Si–C cleavage reaction of Si(CH2SiH3)(OH)2-CH2SiH3 (a cluster modeling SiC or SiCO) with HF in water, reactants plus 3 explicit H2O, etchant conc. 1 M, dissociative mechanism
functional: B3LYP-D4/C-PCM
remark: this method missed its lab check
Gibbs energy rise at 25 °C (between the two points that set ωB97M-V's barrier): 151.5 kJ/mol

the aqueous cleavage of the Si-O bond of Si(CH3)2(OH)-OSi(OH)3 (a cluster model of a low-k organosilicate) by water (helped by H3PO4), 3 further explicit waters, etchant at 1 mol/L, associative path
functional: B3LYP-D4/C-PCM
remark: this method missed its lab check
Gibbs energy rise at 25 °C (between the two points that set ωB97M-V's barrier): 93.9 kJ/mol

wet-chemical step in which aqueous OH⁻ breaks the Si-Br bond on post-halogen-etch silicon (modeled as the cluster SiH2(SiH3)-Br), 3 additional explicit water molecules, 1 M etchant, direct pathway without adduct formation
functional: B3LYP-D4/C-PCM
remark: this method missed its lab check; rough, as its top isn't a saddle
Gibbs energy rise at 25 °C (between the two points that set ωB97M-V's barrier): 35.1 kJ/mol

aqueous Si–N hydrolysis (cluster: Si(NH2)3-N(CH3)2, model for: SiCN, reagent: H2O, assisting species: H3PO4), 3 additional explicit water molecules, 1 M etchant, associative mechanism
functional: B3LYP-D4/C-PCM
remark: this method missed its lab check; probably overstates the barrier, as another protonated group would leave first; ωB97M-V's Si-N barriers are far below those from measured etch rates
Gibbs energy rise at 25 °C (between the two points that set ωB97M-V's barrier): 85.4 kJ/mol

the aqueous cleavage of the Si-O bond of Si(NH2)(OH)2-OSiH3 (a cluster model of silicon oxynitride) by OH⁻, 3 further explicit waters, etchant at 1 mol/L, associative path
functional: B3LYP-D4/C-PCM
remark: this method missed its lab check
Gibbs energy rise at 25 °C (between the two points that set ωB97M-V's barrier): 55.7 kJ/mol

aqueous cleavage of the B-O bond of [B(OH)F2-OSiH3]⁻ (a cluster model of borosilicate glass) by acid hydrolysis with H3O⁺, reactants plus 3 explicit H2O, etchant conc. 1 M, dissociative mechanism
functional: B3LYP-D4/C-PCM
remark: this method missed its lab check; rough, as its top isn't a saddle
Gibbs energy rise at 25 °C (between the two points that set ωB97M-V's barrier): 51.0 kJ/mol

the aqueous cleavage of the Ge-O bond of Ge(OH)2F-OSiH3 (a cluster model of SiGe's oxide) by OH⁻, 3 further explicit waters, etchant at 1 mol/L, associative path
functional: B3LYP-D4/C-PCM
remark: this method missed its lab check
Gibbs energy rise at 25 °C (between the two points that set ωB97M-V's barrier): 44.3 kJ/mol

Si-Si cleavage reaction between F⁻(aq) and the Si(OH)2F-SiH3 cluster model of silicon, 3 additional explicit water molecules, 1 M etchant, associative mechanism
functional: B3LYP-D4/C-PCM
remark: this method missed its lab check
Gibbs energy rise at 25 °C (between the two points that set ωB97M-V's barrier): 63.0 kJ/mol

wet-etch step in which aqueous H3PO4 cleaves the Si-H bond on silicon (modeled as the cluster Si(SiH3)3-H), 3 additional explicit water molecules, 1 M etchant, direct pathway without adduct formation
functional: B3LYP-D4/C-PCM
remark: this method missed its lab check
Gibbs energy rise at 25 °C (between the two points that set ωB97M-V's barrier): 127.3 kJ/mol

the aqueous cleavage of the Ga-O bond of Ga(OH)F(H2O)-OGa(OH)2(H2O) (a cluster model of Ga2O3) by OH⁻, 3 further explicit waters, etchant at 1 mol/L, hydrolysis
functional: B3LYP-D4/C-PCM
remark: this method missed its lab check; the metal has fewer neighbors than in many solids, so may react far more easily than its film; the metal may hold too few waters; ωB97M-V's barriers on metals are below measured ones; forms with a further bridge, which can be much lower, were left out
Gibbs energy rise at 25 °C (between the two points that set ωB97M-V's barrier): 25.8 kJ/mol

breaking of the germanium–germanium bond in Ge(SiH3)2(OH)-GeH3 (a molecular model of SiGe) by the OH⁻ ion in water, 3 additional explicit water molecules, 1 M etchant, associative mechanism
functional: B3LYP-D4/C-PCM
remark: this method missed its lab check; ωB97M-V's barriers for Ge and SiGe are far above those from measured etch rates
Gibbs energy rise at 25 °C (between the two points that set ωB97M-V's barrier): 106.4 kJ/mol

HF-mediated Si–N bond cleavage in the Si(NH2)3-N(SiH3)2 cluster model of SiN_x in water, 3 additional explicit water molecules, 1 M etchant, associative mechanism
functional: B3LYP-D4/C-PCM
remark: this method missed its lab check; probably overstates the barrier, as another protonated group would leave first; ωB97M-V's Si-N barriers are far below those from measured etch rates
Gibbs energy rise at 25 °C (between the two points that set ωB97M-V's barrier): 91.6 kJ/mol

Si–C bond cleavage by aqueous HF2⁻ in the low-k organosilicate cluster model SiF3-CH3, 1 further explicit water, etchant at 1 mol/L, associative path
functional: B3LYP-D4/C-PCM
remark: this method missed its lab check; B3LYP-D4 and ωB97M-V disagree, so the saddle may be misplaced; with so few waters the separated reactants lie too high, so the etchant seems too reactive
Gibbs energy rise at 25 °C (between the two points that set ωB97M-V's barrier): 150.5 kJ/mol

the aqueous cleavage of the Mo-O bond of MoO2(OH)-OMoO2OH (a cluster model of MoO3) by HF, 3 further explicit waters, etchant at 1 mol/L, a path on which the metal first binds the new group
functional: B3LYP-D4/C-PCM
remark: this method missed its lab check; the metal has fewer neighbors than in many solids, so may react far more easily than its film; the metal may hold too few waters; ωB97M-V's barriers on metals are below measured ones; forms with a further bridge, which can be much lower, were left out
Gibbs energy rise at 25 °C (between the two points that set ωB97M-V's barrier): 46.0 kJ/mol

the aqueous cleavage of the Si-O bond of Si(OH)3-OC2H5 (a cluster model of deposited SiO2) by F⁻, 3 further explicit waters, etchant at 1 mol/L, associative path
functional: B3LYP-D4/C-PCM
remark: this method missed its lab check
Gibbs energy rise at 25 °C (between the two points that set ωB97M-V's barrier): 82.6 kJ/mol

aqueous etch step in which HF and H3O⁺ together break the Si-O bond of the Al-silicate cluster Si(OH)3-OAl(OH)2(H2O), with 3 extra water molecules treated explicitly, 1 mol L⁻¹ preassembled etchant, via an associative pathway
functional: B3LYP-D4/C-PCM
remark: this method missed its lab check; the metal has fewer neighbors than in many solids, so may react far more easily than its film; the metal may hold too few waters; forms with a further bridge, which can be much lower, were left out
Gibbs energy rise at 25 °C (between the two points that set ωB97M-V's barrier): 71.2 kJ/mol